First-principles data

- pseudomorphic Al0.25Ga0.75As on GaAs(001), As atom (bonded to 1 Al at 2.43 Å and 3 Ga at 2.45 to 2.48 Å; 4.1 Å from the defect's centre; 4.9 Å into the Al0.25Ga0.75As from the interface) at Ga on As's site (charge -1; spin moment 1 μB; 4.9 Å into the Al0.25Ga0.75As from the interface) in a stack: PBEsol ΔSCF on HSE06 geometries (remark: atoms' shifts narrowly missed their lab check; one small model of the interface; the alloy is an ordered stand-in; not converged with the cell's size) As 3d chemical shift due to initial-state effects, relative to the same atom in the defect-free system -0.30 eV, As 3d chemical shift due to final-state effects, relative to the same atom in the defect-free system -0.01 eV
- zinc-blende AlAs [F-43m], Si on Al's site next to a vacancy of Al, charge -2, atom: As with 3 Al at 2.40 to 2.41 Å, 2.2 Å from the defect: r²SCAN ΔSCF (remark: such values missed their lab check; one k-point can split like atoms by about 0.3 eV) initial-state As 3d binding-energy shift with respect to the pristine crystal -1.45 eV
- cubic BAs [F-43m], As on B's site next to As on B's site, charge 0, atom: As with 2 B at 1.97 Å and 4 As at 2.39 to 2.79 Å, bonded to the defect's own As: r²SCAN ΔSCF (remark: such values missed their lab check; one k-point can split like atoms by about 0.3 eV) initial-state As 3d binding-energy shift with respect to the pristine crystal -0.84 eV